Calculated properties

compound, symmetry, functional, result
La₄CoBiSb, Cmcm, r2SCAN+rVV10, interband contribution to ε_2 at 3 eV 13; interband contribution to ε_2 at 5 eV 11
BaAgAl₆, P4/mmm, DFT-r2SCAN, interband contribution to ε_2 at 0.5 eV 56; interband contribution to ε_2 at 0.75 eV 32; interband contribution to ε_2 at 1 eV 24; interband contribution to ε_2 at 1.25 eV 25; interband contribution to ε_2 at 1.5 eV 19; interband contribution to ε_2 at 2 eV 26
LaMgCuAu, F-43m, DFT-r2SCAN, interband contribution to ε_2 at 3 eV 8.4; interband contribution to ε_2 at 5 eV 7.0
Ni₂In₃, P3̄m1, DFT-r2SCAN, interband contribution to ε_2 at 0.5 eV 24; interband contribution to ε_2 at 0.75 eV 9.9; interband contribution to ε_2 at 1 eV 18; interband contribution to ε_2 at 1.25 eV 18; interband contribution to ε_2 at 1.5 eV 20; interband contribution to ε_2 at 2 eV 21
YSc₂MgO, P4/mmm, DFT-r2SCAN, interband contribution to ε_2 at 0.5 eV 18; interband contribution to ε_2 at 0.75 eV 21; interband contribution to ε_2 at 1 eV 24; interband contribution to ε_2 at 1.25 eV 20; interband contribution to ε_2 at 1.5 eV 22; interband contribution to ε_2 at 2 eV 17
Ba₂PdZn₃Sn₄, P4̄m2, DFT-r2SCAN, interband contribution to ε_2 at 0.5 eV 63; interband contribution to ε_2 at 0.75 eV 46; interband contribution to ε_2 at 1 eV 30; interband contribution to ε_2 at 1.25 eV 15; interband contribution to ε_2 at 1.5 eV 12; interband contribution to ε_2 at 2 eV 18
Y6As5, C2/m, r2SCAN+rVV10, interband contribution to ε_2 at 0.5 eV 15; interband contribution to ε_2 at 0.75 eV 13; interband contribution to ε_2 at 1 eV 11; interband contribution to ε_2 at 1.25 eV 6.8; interband contribution to ε_2 at 1.5 eV 5.2; interband contribution to ε_2 at 2 eV 9.0
La₈GeAs₃Te₄, R3̄m, r2SCAN+rVV10, interband contribution to ε_2 at 0.5 eV 2.1; interband contribution to ε_2 at 0.75 eV 2.5; interband contribution to ε_2 at 1 eV 1.7; interband contribution to ε_2 at 1.25 eV 1.7; interband contribution to ε_2 at 1.5 eV 4.2; interband contribution to ε_2 at 2 eV 3.5
Ba₂Cu₄SnSb₃, P4̄m2, DFT-r2SCAN, interband contribution to ε_2 at 3 eV 15; interband contribution to ε_2 at 5 eV 7.0
Y₆SiP₂Te₃, C2/m, r2SCAN+rVV10, interband contribution to ε_2 at 3 eV 8.2; interband contribution to ε_2 at 5 eV 9.7
Sr₃Ag₄Ge₂, C2/m, DFT-r2SCAN, interband contribution to ε_2 at 3 eV 4.5; interband contribution to ε_2 at 5 eV 4.1
Sc₆AsP₂S₃, C2/m, DFT-r2SCAN, interband contribution to ε_2 at 0.5 eV 12; interband contribution to ε_2 at 0.75 eV 5.1; interband contribution to ε_2 at 1 eV 2.7; interband contribution to ε_2 at 1.25 eV 1.6; interband contribution to ε_2 at 1.5 eV 1.7; interband contribution to ε_2 at 2 eV 4.2